Simulation summary

- alpha-Al2O3 in R-3c, Br on O's site, net spin 0 μB at charge +1 and 1 μB at charge 0: DD-r2SCAN (remark: one charge is never the lowest (negative U); one vibration describes it poorly; such values missed their lab check) Huang Rhys factor (charge +1, from the geometry of charge 0) 78, effective phonon energy (charge +1, along the +1/0 configuration coordinate) 39 meV, effective phonon energy (charge 0, along the +1/0 configuration coordinate) 36 meV, emission width at 0 K (hole capture at charge 0) 0.69 eV
- monoclinic ZrO2, tellurium substitutional on oxygen (Te(O)), O sublattice position coordinated by 4 Zr atoms, mean separation 2.21 Å, total spin magnetization 0 μB (charge state +6), 1 μB (charge state +5): HISS (remark: it has rearranged away from the named sites; one charge is never the lowest (negative U); an unsure charge correction; one vibration describes it poorly; such values missed their lab check) Huang Rhys factor (charge +6, from the geometry of charge +5) 31, effective phonon energy (charge +6, along the +6/+5 configuration coordinate) 63 meV, Huang Rhys factor (charge +5, from the geometry of charge +6) 56, effective phonon energy (charge +5, along the +6/+5 configuration coordinate) 39 meV, emission width at 0 K (electron capture at charge +6) 0.44 eV
- monoclinic HfO2 in P21/c, Be on Hf's site, net spin 0 μB at charge 0 and 1 μB at charge -1, in a metastable form at charge 0: r2SCAN meta-GGA (remark: it has rearranged away from the named sites; the same atoms are lower as another defect; one charge is never the lowest (negative U); one vibration describes it poorly; from an extrapolated curve; such values missed their lab check) Huang Rhys factor (charge 0, from the geometry of charge -1) 17, Huang Rhys factor (charge -1, from the geometry of charge 0) 140
- alpha-quartz SiO2 in P3221, no. 154, silicon interstitial (Si(i)), N↑ − N↓ equivalent to 0 μB at q = +4 and 1 μB at q = +3, higher-lying local minimum at q = +4: DD-r2SCAN (remark: one charge is never the lowest (negative U); an unsure charge correction; one vibration describes it poorly; such values missed their lab check) Huang Rhys factor (charge +4, from the geometry of charge +3) 100, effective phonon energy (charge +4, along the +4/+3 configuration coordinate) 32 meV, Huang Rhys factor (charge +3, from the geometry of charge +4) 150, effective phonon energy (charge +3, along the +4/+3 configuration coordinate) 18 meV, emission width at 0 K (electron capture at charge +4) 0.51 eV
- InGaZnO4 in P2/m, interstitial H next to interstitial O, with its cations ordered, net spin 0 μB at charge +1 and 1 μB at charge 0, in a metastable form at charge +1: DD-r2SCAN (remark: a lower electronic state was found; one charge is never the lowest (negative U); one vibration describes it poorly; such values missed their lab check) Huang Rhys factor (charge +1, from the geometry of charge 0) 73, effective phonon energy (charge +1, along the +1/0 configuration coordinate) 44 meV, effective phonon energy (charge 0, along the +1/0 configuration coordinate) 29 meV
- wurtzite GaN in P63mc, vacancy of N next to interstitial H, net spin 0 μB at charge +2 and 1 μB at charge +1: r2SCAN meta-GGA (remark: one charge is never the lowest (negative U); one vibration describes it poorly; from an extrapolated curve; such values missed their lab check) Huang Rhys factor (charge +1, from the geometry of charge +2) 25
- Si, chlorine interstitial defect complexed with antimony at a substitutional site (Cl(i)–Sb(Si)), N↑ − N↓ equivalent to 1 μB at q = +1 and 0 μB at q = 0, higher-lying local minimum at q = 0: HSE06 hybrid DFT (remark: one charge is never the lowest (negative U); the pair isn't bound at some charges; one vibration describes it poorly; such values missed their lab check) Huang Rhys factor (charge +1, from the geometry of charge 0) 19, effective phonon energy (charge +1, along the +1/0 configuration coordinate) 14 meV, Huang Rhys factor (charge 0, from the geometry of charge +1) 18, effective phonon energy (charge 0, along the +1/0 configuration coordinate) 15 meV, emission width at 0 K (electron capture at charge +1) 0.04 eV, emission width at 0 K (hole capture at charge 0) 0.07 eV
- CuAu-I ordered InGaAs2 in P-4m2, vacancy of In, net spin 1 μB at charge 0 and 2 μB at charge -1: HISS (remark: one vibration describes it poorly; from an extrapolated curve; such values missed their lab check) Huang Rhys factor (charge 0, from the geometry of charge -1) 17
- sinoite (Si2N2O), tin substitutional on silicon (Sn(Si)), spin magnetic moments of 0 and 1 μB in charge states 0 and -1, respectively: DD-r2SCAN (remark: one charge is never the lowest (negative U); one vibration describes it poorly; such values missed their lab check) Huang Rhys factor (charge 0, from the geometry of charge -1) 68, effective phonon energy (charge 0, along the 0/-1 configuration coordinate) 25 meV, Huang Rhys factor (charge -1, from the geometry of charge 0) 51, effective phonon energy (charge -1, along the 0/-1 configuration coordinate) 31 meV, emission width at 0 K (hole capture at charge -1) 0.63 eV
- monoclinic Ga2O3, tellurium substitutional on oxygen (Te(O)), oxygen site having 4 gallium neighbours, mean distance 2.01 Å, excess of spin-up over spin-down worth 0 μB at charge +6 and 1 μB at charge +5, charge +5 relaxed to a metastable form: DD-r2SCAN (remark: it has rearranged away from the named sites; the same atoms are lower as another defect; one charge is never the lowest (negative U); an unsure charge correction; one vibration describes it poorly; from an extrapolated curve; such values missed their lab check) Huang Rhys factor (charge +5, from the geometry of charge +6) 49
- InP, lithium substitutional on indium (Li(In)), spin magnetic moments of 0 and 1 μB in charge states 0 and -1, respectively: DD-r2SCAN (remark: one vibration describes it poorly; one charge would lose its carrier to a band; from an extrapolated curve; such values missed their lab check) Huang Rhys factor (charge 0, from the geometry of charge -1) 34, Huang Rhys factor (charge -1, from the geometry of charge 0) 95
- beta-Si3N4 in P63/m, C on Si's site next to interstitial H, net spin 0 μB at charge +1 and 1 μB at charge 0: HSE06 hybrid DFT (remark: one charge is never the lowest (negative U); one vibration describes it poorly; such values missed their lab check) Huang Rhys factor (charge +1, from the geometry of charge 0) 9.5, effective phonon energy (charge +1, along the +1/0 configuration coordinate) 125 meV, Huang Rhys factor (charge 0, from the geometry of charge +1) 7.7, effective phonon energy (charge 0, along the +1/0 configuration coordinate) 128 meV, emission width at 0 K (electron capture at charge +1) 0.49 eV, emission width at 0 K (hole capture at charge 0) 0.59 eV
- 4H-SiC in P63mc, P on Si's site next to interstitial H, on the hexagonal site of Si, net spin 0 μB at charge +2 and 1 μB at charge +1, in a metastable form at charge +2: HSE06 hybrid DFT (remark: one charge is never the lowest (negative U); the pair isn't bound at some charges; one vibration describes it poorly; from an extrapolated curve; such values missed their lab check) Huang Rhys factor (charge +1, from the geometry of charge +2) 15
- GaP, oxygen substitutional on phosphorus (O(P)), spin magnetic moments of 1 and 0 μB in charge states 0 and -1, respectively: r2SCAN meta-GGA (remark: one vibration describes it poorly; such values missed their lab check) Huang Rhys factor (charge 0, from the geometry of charge -1) 67, effective phonon energy (charge 0, along the 0/-1 configuration coordinate) 14 meV, Huang Rhys factor (charge -1, from the geometry of charge 0) 23, effective phonon energy (charge -1, along the 0/-1 configuration coordinate) 17 meV, emission width at 0 K (hole capture at charge -1) 0.18 eV
- AlN, antisite nitrogen on the aluminum sublattice (N(Al)), N↑ − N↓ equivalent to 1 μB at q = -3 and 0 μB at q = -4, higher-lying local minimum at q = -3: DD-r2SCAN (remark: an unsure charge correction; one vibration describes it poorly; such values missed their lab check) Huang Rhys factor (charge -3, from the geometry of charge -4) 33, effective phonon energy (charge -3, along the -3/-4 configuration coordinate) 47 meV, Huang Rhys factor (charge -4, from the geometry of charge -3) 22, effective phonon energy (charge -4, along the -3/-4 configuration coordinate) 51 meV, emission width at 0 K (hole capture at charge -4) 0.45 eV